Calculated properties

Q: What does PBE0 give for Ba2Te7O16 (C2, monoclinic)?
A: The ΔHf is -1.33 eV/atom.

Q: What does DFT (r2SCAN) give for Be18Si5C14 (P-4m2, tetragonal)?
A: The ΔHf is -0.26 eV/atom.

Q: What does LAK give for silver niobate (R3c, rhombohedral)?
A: The ΔHf is -2.21 eV/atom.

Task: estimate the DFT (r2SCAN) result for GdB2 (P6/mmm).
Answer: ΔHf -0.52 eV/atom

Task: estimate the r²SCAN+rVV10 result for Be5PoTe4 (I-4, tetragonal).
Answer: ΔHf -0.39 eV/atom

Q: What does DFT (r2SCAN) give for the calcium zirconium arsenide CaZr4As5 (R-3m, rhombohedral)?
A: The ΔHf is -1.34 eV/atom.

Q: What does DFT (r2SCAN) give for intermetallic SrMg5Pd (Cmcm, orthorhombic)?
A: The ΔHf is -0.24 eV/atom.

Q: What does hybrid DFT (HSE06) give for MgPt3O6 (R3)?
A: The ΔHf is -0.73 eV/atom.